Computed values

Formula  System  Method  Remark  ¹⁷O quadrupole coupling constant (C_Q) [MHz]
low-density amorphous structure of InGaZnO$_4$ at 5.53 grams per cubic centimetre  O atom (bonded to 1 Ga and 2 Zn; 3.51 Å from the defect) at an O vacancy holding one H (charge -1; as H on metal; the missing O was bonded to 1 In and 2 Zn; nearest metals Zn at 1.2 Å, In at 1.9 Å, Zn at 2.1 Å, Ga at 3.1 Å and Zn at 3.7 Å)  HSE06 on r2SCAN geometries  such values missed their lab check; a learned potential made the glass; metals trap two of the electrons, and in HSE06 such forms are almost never as stable as charge +1; includes a lasting rearrangement of the glass  5.55